DFT results

HSE predicts that an extra hydrogen atom in an interstitial position near the (001) Si/SiO2 boundary (atomistic model 2) (1.3 Å into the Si from interface 1, bonded to 2 Si at charge +1, bonded to 1 Si at charge -1) (remark: one site in one model; this method missed its lab check) has a transition level above valence band of Si (+1/0) of 0.56 eV, a transition level below conduction band of Si (+1/0) of 0.57 eV, a transition level above valence band of amorphous SiO2 (+1/0) of 4.32 eV, a transition level below conduction band of amorphous SiO2 (+1/0) of 3.15 eV, a transition level above valence band of Si (0/-1) of 0.89 eV and a transition level below conduction band of Si (0/-1) of 0.24 eV.

r²SCAN gives an O vacancy near the interface of HfO2/SiO2 on Si(001) (model 2) (3.7 Å into the amorphous HfO2 from interface 3, the second interface of SiO2 with HfO2, at a site bonded to 3 Hf) (remark: one site in one model; one charge is only metastable; a lower structure may be missing; the same calculation in HSE06 missed its lab check) a transition level above valence band of Si (+2/+1) of 0.88 eV and a transition level above valence band of Si (+2/0) of 0.87 eV.